Simulation summary

Within LAK ΔSCF on r2SCAN geometries, an In atom (neighbours O at 2.07, 2.13, 2.13, 2.14 and 2.27 Å; nearest metal Ga at 3.04 Å) in amorphous In-Ga-O with In:Ga = 1:2 (defect-free, melt-quenched sample 7) (remark: not checked against measurements; a learned potential made the glass) is found to have a core-electron binding energy shift ΔCEBE of In 3d from the In mean in the defect-free film of -0.10 eV.

Within PBEsol on HSE06 geometries, Pt_Zr in m-ZrO2 (charge +2, spin 1, about C1 symmetry, nucleus: Zr with 7 O at 2.06 to 2.26 Å, 4.33 Å from the atom with the most spin) (remark: hardly checked against measurements for such a metal; a lower, rearranged state exists; the isotropic part is numerically unsure by about 3 MHz; the isotropic part lacks core polarization) is found to have an a_iso(⁹¹Zr) of -3.72 MHz.

Within DFT-r2SCAN, an O atom (bonded to 3 In and 1 Zn; 3.60 Å from the defect) at interstitial H (charge -1; as a hydroxyl; nearest metals Zn at 2.4 Å, Zn at 2.7 Å, Zn at 2.7 Å, In at 2.8 Å and In at 2.9 Å) in amorphous In-Zn oxide (In:Zn = 2:1) (remark: not checked against measurements; a learned potential made the glass; it may ionize in a larger cell; metals trap two of the electrons, and in HSE06 such forms are almost never as stable as charge +1; includes a lasting rearrangement of the glass; without the cell's charged background, about 0.2 eV higher per unit of positive charge; with the core hole its sign may differ) is found to have an initial-state ΔBE(O 1s) vs. the O mean in the defect-free film of 0.03 eV and an initial-state O 1s core-level shift (CLS) from the same atom's binding energy in the pristine structure of 0.07 eV.

Within r2SCAN+rVV10, polar orthorhombic Hf0.5Zr0.5O2 doped with 3.12% Sr (cation-site basis) with both compensating (1.56%) and uncompensated (1.56%) vacancies on the O sites (zero stress, one Zr16Hf15SrO62 special quasirandom structure (SQS)) is found to have an average effective coordination number of O of 3.4 and a d_mean(O), bond length of 2.137 Å.